First-principles data

With RPBE, we obtain for the Σ37 (750)[001] symmetric tilt grain boundary in bcc Mo (remark: the same calculation in r2SCAN missed its lab check) a grain boundary energy per unit area of 1.557 J/m^2.
Calculations on the isolated neutral Kr–Ru diatomic system (spin-polarized (unrestricted), lowest state found) with scalar-relativistic Hartree-Fock (remark: the basis may hold a barely bound electron too tightly; unlike r2SCAN's) yield a net number of unpaired spins at a separation of 0.35 Å of 2.
Calculations on β-Ga2O3 (C2/m) with Mo on 2.5% of the Ga sites (9.5×10²⁰ cm⁻³) (periodic array of neutral dopants, site beside 6 O, at the undoped r2SCAN lattice, no spin-orbit coupling) with LAK on r2SCAN geometries (remark: not checked against measurements) yield a VBM shift upon doping, with host-core alignment of -0.019 eV, a Bloch character retained by the valence band edge of 99 %, a percentage contribution of molybdenum to the valence band maximum (VBM) of 0.1 %, a spin splitting at the top of the valence band (E$_{minority}$ − E$_{majority}$) of 0.013 eV, an E$_{C}$(doped) − E$_{C}$(undoped) with the host cores aligned of 0.082 eV and a Bloch character retained by the conduction band edge of 97 %.
Calculations on the gas-phase reaction Sc(OEt)3 → Sc(OH)(OEt)2 + C2H4 with PBE0-D3(BJ) (remark: not checked against measurements) yield an enthalpy of activation at 298 K (one step) of 273.5 kJ/mol and a single-step entropy of the transition state relative to the reactants at 298 K and 1 bar of 0 J/(mol K).
With transition-state theory on optB88-vdW//r2SCAN+rVV10, we obtain for H2 adsorbed on (111)-oriented TiN terminated by a full monolayer of fluorine instead of the next plane of nitrogen (supercell area 0.93 nm², p$_{gas}$ = 10 Pa) (remark: not checked against measurements) a log10 of the equilibrium fractional coverage of the molecular (non-dissociated) precursor state at 250 °C, ignoring its reactions of -6.4.
Calculations on the reaction Si-O + HF → Si-F + H-O of one molecule with one Si-O bond in amorphous Al2SiO5 (at one 1.7 Å bond picked as typical, with the attacked Si bonded to 4 O, and the leaving O to 2 Si and 1 Al at angles of 92° and 139° to the bond, at the transition state) with r2SCAN+rVV10 (remark: a learned potential made the glass; other bonds change too) yield an imaginary vibrational frequency with the remaining glass atoms frozen of 553 1/cm, a Si–O distance for the scissile bond (attacked to departing atom) of 1.86 Å, a Si···F separation of the attacked centre and the guest molecule's F of 1.93 Å, a distance of the transferred hydrogen atom from the molecule's fluorine atom of 1.16 Å and an internuclear distance r from the migrating H to the leaving-group O of 1.22 Å.
With LAK on r2SCAN geometries, we obtain for an O atom (neighbours Ga at 1.84 Å (which has 4 O), Ga at 1.89 Å (3 O), Zn at 2.02 Å (4 O); 2.66 Å from the defect) at an O vacancy (charge +1; the missing O was bonded to 1 In and 2 Ga; nearest metals Ga at 1.6 Å, Ga at 2.8 Å, In at 2.8 Å, In at 2.9 Å and Zn at 3.2 Å) in amorphous In-Ga-Zn oxide (In:Ga:Zn = 1:2:1) (remark: not checked against measurements; a learned potential made the glass; this form is never the stable one in HSE06) an isotropic component of the ¹⁷O hyperfine tensor of -69.5 MHz, a ¹⁷O hyperfine coupling A$_{xx}$ (smallest-magnitude principal value) of -57.6 MHz, a principal ¹⁷O hyperfine coupling constant of intermediate magnitude of -57.6 MHz and a principal value of A(¹⁷O) with the largest magnitude of -93.2 MHz.
With B2GP-PLYP-D3(BJ)//ωB97X-D3(BJ), we obtain for gaseous NOI (name: iodooxonitrogen) (remark: not checked against measurements; not a one-electron transition, so may not be a spectrum's first strong band) a VDE of the anion (dissociated into weakly bound fragments) of 2.95 eV.